Simulation summary

Ag2AsGaO4 (#164)
functional: RPA@r²SCAN
enthalpy of formation: -0.93 eV per atom

TiMoRu3Co3 (#115)
functional: r2SCAN meta-GGA
enthalpy of formation: -0.03 eV per atom

AgCdI3 (#12)
functional: vdW-DF2
enthalpy of formation: -0.70 eV per atom

CaOCl (C2/m)
functional: r²SCAN+rVV10
remark: doubtful: it includes the strain energy of another functional's geometry
enthalpy of formation: -2.50 eV per atom

NiP2 (#58)
functional: WC
remark: doubtful: it includes the strain energy of another functional's geometry
enthalpy of formation: -0.48 eV per atom
observed: NiP2 (C2/c): formation enthalpy = -30.9 kcal/mol (298 K)

Cd3HgMn2Te6 (#156)
functional: DFT-LDA
remark: not the ground state
enthalpy of formation: -0.01 eV per atom

Ba2Y2Li3Ag (#107)
functional: DFT (PBEsol)
enthalpy of formation: 0.04 eV per atom

Ti2InN (#166)
functional: AM05
enthalpy of formation: -1.25 eV per atom

Sc4InB2S (#187)
functional: PET-MAD-S 1.6 (machine-learned potential)
enthalpy of formation: -0.78 eV per atom

RbNa2AgO2 (#58)
functional: optB88-vdW
remark: doubtful: it includes the strain energy of another functional's geometry
enthalpy of formation: -1.22 eV per atom

Si3GeS4Se4 (#44)
functional: rev-vdW-DF2
remark: doubtful: it includes the strain energy of another functional's geometry
enthalpy of formation: -0.48 eV per atom

Si4CGe3 (#38)
functional: BEEF-vdW
enthalpy of formation: 0.25 eV per atom

LaPdGeO (#129)
functional: r2SCAN meta-GGA
enthalpy of formation: -1.61 eV per atom

Ti2RhAl8 (P4/mmm)
functional: SevenNet-0 (machine-learned potential)
enthalpy of formation: -0.56 eV per atom

ZrTiSb2 (R-3m)
functional: r²SCAN+SOC
enthalpy of formation: -0.54 eV per atom

MgTiPtZn (F-43m)
functional: r²SCAN+SOC
enthalpy of formation: -0.63 eV per atom